DFT results

1. HfZrS4 in Pmmn: DFT-PBE volume 20.5 Å³/atom
2. trigonal InGaAlSb3 in P3m1: DFT-PBE volume 32.2 Å³/atom